At the LDA level, Cs2K2ZnSb2 in #166 shows an electron effective mass of 0.23 m_0.

According to BEEF-vdW, SnPbMg2SeTe3 in #6 has an electron effective mass of 0.24 m_0.

At the PBEsol+D3(BJ) level, SrZnP in C2/m shows an electron effective mass of 0.48 m_0.

At the r²SCAN+rVV10 level, SnPtO4 in #109 shows an electron effective mass of 0.46 m_0.